DFT results

We ran HSE06@PBE on W2S3Te (Pmc2_1, no. 26) (-2.4% uniaxial strain along [100]) and found that its calculated band gap Eg is 1.25 eV.

When SrCuSb (P6_3/mmc, no. 194) (+3% biaxial strain in the (0001) plane) is calculated with r2SCAN meta-GGA, the calculated band gap Eg is 0.24 eV.